Calculated properties

PET-OMat-S (machine-learned potential) predicts that MoVC (P31m) has a lowest optical phonon at the zone centre (negative if imaginary) of 155.6 cm⁻¹.